Crystal, Symmetry, Method, Result
Sc₄S₃, "Cmmm, No. 65", r²SCAN, percent expansion of the a axis for 1% volume expansion 0.36; per cent change in b-axis length for a unit-cell volume change of 1 per cent 0.31; per cent change in c-axis length for a unit-cell volume change of 1 per cent 0.33
Sr5(AsO4)3F, P63/m, r²SCAN, percent expansion of the a axis for 1% volume expansion 0.38; per cent change in c-axis length for a unit-cell volume change of 1 per cent 0.23